Calculated properties

Cs2PuO2Cl4 (cesium plutonyl chloride) (C2/m) by r²SCAN+rVV10 and HSE06 -> εs 5
copper zinc tungsten oxide CuZnW2O8 (P1) by r²SCAN and HSE06 -> εs 16
strontium magnesium ruthenium oxide Sr10MgRu4O20 (I4/m) by r²SCAN and HSE06 -> εs 32
MgMnTeO6 (P312) by r²SCAN+U and HSE06 -> εs 11
Tb(SeO3)Cl (Pnma) by r2SCAN meta-GGA -> εs 8
beta-rhenium tetrachloride (P2/c) by r²SCAN+rVV10 and HSE06 -> εs 6
KNiIO6 (potassium nickel(IV) periodate) (P312) by r2SCAN meta-GGA -> εs 8
AlAsS4 (I222) by r²SCAN and r²SCAN+rVV10 -> εs 6
double perovskite Sr2CdWO6 (P21/c) by r2SCAN meta-GGA -> εs 22
barium calcium selenide BaCa2Se3 (P-3m1) by r²SCAN and r²SCAN+rVV10 -> εs 12
BaMnP2O7 (P-1) by r²SCAN+U and HSE06 -> εs 9
cadmium aluminum chloride CdAlCl4 (P-1) by r²SCAN and r²SCAN+rVV10 -> εs 6
cadmium beryllium telluride CdBeTe2 (Cm) by r²SCAN and r²SCAN+rVV10 -> εs 10
AgIn3P2Se2 (P-4m2) by r²SCAN and r²SCAN+rVV10 -> εs 12
barium mercury selenide BaHgSe2 (Pmc21) by r²SCAN and r²SCAN+rVV10 -> εs 15
KLaP2S6 (P21/c) by r2SCAN meta-GGA -> εs 9
vacancy-ordered double perovskite rubidium hexachloropalladate (Fm-3m) by r²SCAN and r²SCAN+rVV10 -> εs 6
sodium palladium oxide Na2PdO3 (C2/m) by r2SCAN meta-GGA -> εs 10
strontium aluminum ruthenium oxide Sr2AlRuO6 (Fm-3m) by r²SCAN and HSE06 -> εs 23
copper tungsten oxide Cu2WO5 (C2/m) by r²SCAN and HSE06 -> εs 8
gold phosphide Au3P11 (Cm) by r2SCAN meta-GGA -> εs 14
barium zinc fluoride Ba2ZnF6 (Cmce) by r2SCAN meta-GGA -> εs 12
rubidium praseodymium selenide RbPrSe2 (R-3m) by r²SCAN and r²SCAN+rVV10 -> εs 12
calcium gallium nitride Ca3GaN3 (P63/m) by r2SCAN meta-GGA -> εs 14